Formula, Space group, System, Functional, Remark, Result
ScAl, Pm-3m, "Pd_Al defect, rich limits set by the pure elements or spontaneous vacancies, ignoring other compounds", optB86b-vdW on r2SCAN geometries, not checked against measurements, "solution energy of Pd under Sc-rich conditions, relative to bulk Pd -1.54 eV; solution energy of Pd under Al-rich conditions, relative to bulk Pd -0.59 eV"
tantalum disilicide (TaSi2), P6222, Pd_i defect, optB86b-vdW on r2SCAN geometries, not checked against measurements, "dissolution energy of Pd, referenced to bulk Pd 2.91 eV"
Ta2AlC, P63/mmc, Hf_Ta defect, optB86b-vdW on r2SCAN geometries, not checked against measurements, heat of solution of hafnium (references: bulk Hf and bulk Ta) -0.46 eV
TaN, P-62m, "Rh on Ta's site, the lowest of the inequivalent sites", DFT-r2SCAN, not checked against measurements; may not be converged with the cell's size, heat of solution of rhodium (references: bulk Rh and bulk Ta) 3.38 eV
molybdenum monocarbide (MoC), P-6m2, "Zr_Mo defect, rich limits set by the pure elements or spontaneous vacancies, ignoring other compounds", optB86b-vdW on r2SCAN geometries, not checked against measurements, "solution energy of Zr under Mo-rich conditions, relative to bulk Zr 0.75 eV; solution energy of Zr under C-rich conditions, relative to bulk Zr 0.30 eV"
interstitially incorporated Ni in amorphous La2Si2O7, -, "charge 0, mean over cells' lowest sites", r2SCAN+rVV10 on r2SCAN geometries, not checked against measurements; a learned potential made the glass, E_sol (ref. bulk Ni) 1.56 eV; E_sol vs. isolated Ni atom -3.28 eV
dimolybdenum carbide (Mo2C), Pbcn, "Ta_Mo defect, rich limits set by the pure elements or spontaneous vacancies, ignoring other compounds", PBEsol on r2SCAN geometries, not checked against measurements, "solution energy of Ta under Mo-rich conditions, relative to bulk Ta -0.76 eV; solution energy of Ta under C-rich conditions, relative to bulk Ta -1.07 eV"
TiAlN2, I41/amd, "I bound to the Al vacancy, I next to 6 N and 1 Ti, one Ti atom moved from its own site to a site of Al, including the vacancy's formation, I taken from HI with release of H2, removed Al referred to the pure element", DFT-r2SCAN, not checked against measurements, energy of solution ΔE_sol (ZPE not included) 11.59 eV; ZPE-corrected solution energy 11.62 eV
tantalum (Ta), Im-3m, "one nitrogen atom captured by a single vacancy, N next to 6 Ta, including the vacancy's formation, N taken from NH3 with release of H2", DFT-r2SCAN, not checked against measurements, energy of solution ΔE_sol (ZPE not included) 0.81 eV; ZPE-corrected solution energy 0.39 eV
NiSi2, Fm-3m, Ru on Si's site, DFT-r2SCAN, not checked against measurements, heat of solution of ruthenium (references: bulk Ru and bulk Si) -0.34 eV
NbN, P-6m2, "F trapped at a vacancy of N, F next to 6 Nb and 8 N, including the vacancy's formation, F taken from HF with release of H2, removed N referred to the pure element", RPBE on rescaled r2SCAN geometries, not checked against measurements, energy of solution ΔE_sol (ZPE not included) 4.07 eV; zero-point-corrected dissolution energy (zero-point term from r²SCAN) 4.03 eV
platinum dialuminide (PtAl2), Fm-3m, "Co_Pt defect, rich limits set by the pure elements or spontaneous vacancies, ignoring other compounds", RPBE on r2SCAN geometries, not checked against measurements, "solution energy of Co under Pt-rich conditions, relative to bulk Co 1.90 eV; solution energy of Co under Al-rich conditions, relative to bulk Co -0.74 eV"
dinickel silicide (Ni2Si), Pnma, "K_Si defect, rich limits set by the pure elements or spontaneous vacancies, ignoring other compounds", optB86b-vdW on r2SCAN geometries, not checked against measurements, "solution energy of K under Ni-rich conditions, relative to bulk K 3.97 eV; solution energy of K under Si-rich conditions, relative to bulk K 5.58 eV"
an extra Mo atom in amorphous As2Se3, -, "charge +3, Fermi level at mid-gap, mean over cells' lowest sites", DFT-r2SCAN, not checked against measurements; a learned potential made the glass; the guest binds to a flaw of the glass in some cells, E_sol (ref. bulk Mo) 1.40 eV; E_sol vs. isolated Mo atom -4.22 eV
iridium oxide (IrO2), P42/mnm, "C bound to the O vacancy, C next to 3 Ir and 1 O, including the vacancy's formation, C taken from diamond, removed O referred to the pure element", DFT-r2SCAN, not checked against measurements, energy of solution ΔE_sol (ZPE not included) 2.95 eV
Ti2AlC, P63/mmc, Ge on Al's site, optB86b-vdW on r2SCAN geometries, not checked against measurements, heat of solution of germanium (references: bulk Ge and bulk Al) -0.62 eV